Computed values

When Ag2CuSn [P21/m] is calculated with PET-OMat-S (machine-learned potential), the E_f is 0.02 eV per atom. We ran PBE+D3(BJ) on trigonal Bi3Te2Se [P-3m1, No. 164] and found that its E_f is -0.23 eV per atom.